First-principles data

Within r²SCAN, a two-dimensional crystal of Ga6Te3Se2S (remark: doubtful: it includes the strain energy of another functional's geometry) is found to have an energy of mixing from Ga2TeSe and Ga2TeS as such sheets of -1.800 meV/atom.